{"formula": "overlayer of O adatoms on the Al/Cu-terminated θ-phase CuAl2(101) surface", "case": "1.41 nm² cell", "xc": "rev-vdW-DF2", "remark": "the surface itself rearranges; the thin slab's top layer has slid", "Φ(θ = 12.8 nm⁻²) [eV]": 4.84, "average Bader charge per adsorbate at a coverage of 12.8 nm⁻² [e]": -1.66}
{"formula": "a free-standing (0001) film of 6 cation layers cut from wurtzite (P63mc) GaN", "case": "2×2 cell, with 4 × (F⁻ added on the positive face and H⁺ added on the negative face) per 35 Å² cell", "xc": "r2SCAN+rVV10", "remark": "not checked against measurements; the relaxation didn't fully converge", "average bond length d_avg in cation layer 1 counted from the face on the positive side of the polarization [Å]": 2.030, "average bond length d_avg in cation layer 2 counted from the face on the positive side of the polarization [Å]": 1.949, "average bond length d_avg in cation layer 3 counted from the face on the positive side of the polarization [Å]": 1.950, "average bond length d_avg in cation layer 4 counted from the face on the positive side of the polarization [Å]": 1.950, "average bond length d_avg in cation layer 5 counted from the face on the positive side of the polarization [Å]": 1.952, "average bond length d_avg in cation layer 6 counted from the face on the positive side of the polarization [Å]": 1.939}
{"formula": "diffusion of the pair of substitutional Pt and a vacancy on Ni sites along the Σ5 (310)[001] symmetric tilt grain boundary in CsCl-type NiAl", "xc": "r2SCAN", "remark": "not checked against measurements", "energy of the defect at the boundary minus that of the same defect in bulk NiAl [eV]": -0.59}
{"formula": "Si on Hf's site near the interface of monoclinic HfO2(001) on amorphous SiO2", "case": "3.9 Å into the monoclinic HfO2 from interface 1, at a site bonded to 7 O", "xc": "r2SCAN", "remark": "one site in one model; a metastable level in HSE06; the same calculation in HSE06 missed its lab check", "height of the 0/-1 charge-state transition level above the valence band maximum of monoclinic HfO2 [eV]": 4.16, "height of the -1/-2 charge-state transition level above the valence band maximum of monoclinic HfO2 [eV]": 4.14}
{"formula": "gaseous Ir(NH2)3", "case": "name: triamidoiridium", "xc": "binary-encounter-Bethe (BEB) theory on G0W0 levels//ωB97X-D3(BJ)", "remark": "not checked against measurements", "Maxwellian electron-impact ionization rate coefficient at T_e = 2 eV [m³/s]": 1.4e-15, "Maxwellian electron-impact ionization rate coefficient at T_e = 3 eV [m³/s]": 7.8e-15, "Maxwellian electron-impact ionization rate coefficient at T_e = 5 eV [m³/s]": 3.6e-14, "Maxwellian electron-impact ionization rate coefficient at T_e = 10 eV [m³/s]": 1.5e-13}
{"formula": "(2×1) Si(100) with H on every dimer atom, one each, plus 2.5 adsorbed HF per nm²", "case": "1.18 nm² cell", "xc": "rev-vdW-DF2//r2SCAN+rVV10", "remark": "a rebuilt layer, which a real surface needn't reach; r2SCAN+rVV10 missed its lab check on level shifts", "ΔV_vac relative to the unmodified surface, referenced to the bulk-like potential in the slab interior [eV]": 0.38}
{"formula": "IrO2", "sg": "P42/mnm, No. 136", "case": "vacancy-mediated Os diffusion, on Ir's site, paired with a vacancy of Ir", "xc": "optB86b-vdW on r2SCAN geometries", "remark": "not checked against measurements", "vacancy–solute binding energy, positive for attraction [eV]": 0.42}
{"formula": "clean rutile SnO2(110) surface", "case": "etch step NF3(g) → 2 F (each on 1 Sn) + NF (on 1 O) (NF3 breaking its N-F bond), 1.29 nm² cell", "xc": "r2SCAN+rVV10", "remark": "not checked against measurements; sensitive to the slab's thickness", "reactant adsorption energy (negative if bound) [eV]": -0.51, "product energy minus the sum of the isolated reactant energies [eV]": -3.66}
{"formula": "WSi2", "sg": "I4/mmm, No. 139", "case": "Ir in an interstitial position", "xc": "PBEsol on r2SCAN geometries", "remark": "not checked against measurements; may not be converged with the cell's size", "heat of solution of Ir from bulk iridium [eV]": 4.51}
{"formula": "aqueous H2O2/NH3 oxidation of the corner Si(OH)-Si bond on an H-terminated Si10 cage representing Si(111)", "case": "3 further explicit waters, etchant at 1 mol/L, its parts already together, an alternative to the lowest path found, multistep oxidation", "xc": "PBE0-D3(BJ)/SMD//B3LYP-D4", "remark": "this method missed its lab check", "Gibbs free energy barrier at 25 °C (largest rise from the reactants or any preceding minimum) [kJ/mol]": 58.1}
{"formula": "(0001)-oriented α-Al2O3 with a hydroxylated surface (15.3 bridging OH sites/nm²)", "case": "band of the symmetric Al-O stretch of OH bonded to two Al and Ru (mixed with the Al-O stretch of O bonded to two Al and Ru; one mode per cell) at the reacting site after the step O-H* + RuCp2 → O-Ru(C5H5)* + CpH, 1.4 nm² cell", "xc": "PBEsol", "remark": "not checked against measurements; the product may have lower forms; less sure, as it couples to atoms that were held", "absolute IR intensity A per cell (E-field perpendicular to the surface) [km/mol]": 59}
{"formula": "alpha-AlF3", "sg": "R-3c", "case": "K on Al's site", "xc": "HSE06", "remark": "this charge state isn't settled", "shortest K–F separation, defect charge +4 [Å]": 2.41, "displacement of K from the lattice site in charge state +4 [Å]": 2.47, "shortest K–F separation, defect charge +1 [Å]": 2.22, "displacement of K from the lattice site in charge state +1 [Å]": 1.06, "shortest K–F separation, defect charge 0 [Å]": 2.27, "displacement of K from the lattice site in charge state 0 [Å]": 0.25}
{"formula": "amorphous indium zinc oxide with an atomic In:Zn ratio of 5:1", "case": "O atom (neighbours Zn at 1.99 Å (which has 4 O), In at 2.17 Å (6 O), In at 2.22 Å (5 O), In at 2.23 Å (6 O)), defect-free, quenched sample 3, 1 eV broadening, energy scale calibrated to ZnO's measured peak", "xc": "LAK with a full core hole on r2SCAN geometries", "remark": "not checked against measurements; a learned potential made the glass", "σ_peak (O K-edge absorption, 1st of 3 peaks) [Mb]": 1.00, "peak absorption cross section at the oxygen K edge (2nd peak out of 3) [Mb]": 0.70, "O K-edge absorption cross section at the 3rd of 3 peaks [Mb]": 0.71}
{"formula": "a bilayer of GaSe-type GaInS2 (S-In-Ga-S from the bottom) on SnS2 in AbC AccA stacking", "case": "sites lettered from the bottom, anions in capitals, strained to a common lattice", "xc": "HSE06-D3(BJ) on r2SCAN+rVV10 geometries", "remark": "not checked against measurements", "electrostatic potential difference (vacuum above minus vacuum below) [mV]": 460.4}
{"formula": "surface reaction AlH(CH3)2* → Al(CH3)2* + H* over Al-terminated RuAl(100) with a preadsorbed ethylcyclopentadienyl density of 2.5 per nm²", "case": "1.61 nm² cell", "xc": "r2SCAN+rVV10//rev-vdW-DF2", "remark": "the same calculation in rev-vdW-DF2 missed its lab check on clean surfaces' barriers; the layer rearranges into a higher form than its reference, and a lower one may exist; an adsorbed state may be short-lived; the search may have missed a lower arrangement of the layer", "E_a of the reverse step, with the products adsorbed apart as the reference [eV]": 0.28}
{"formula": "cubic ZnSe", "case": "substitutional Cr on the Zn site, net spin 4 μB at charge 0 and 5 μB at charge -1", "xc": "HISS", "remark": "such values missed their lab check", "E_em for electron capture at q = 0 (vertical, if radiative) [eV]": 0.18, "vertical optical ionization energy, electron to the conduction band, initial charge state -1 [eV]": 0.63, "classical (Franck-Condon) emission energy for radiative hole capture at charge -1 [eV]": 2.23, "vertical photoionisation energy for hole release from charge state 0 [eV]": 2.68}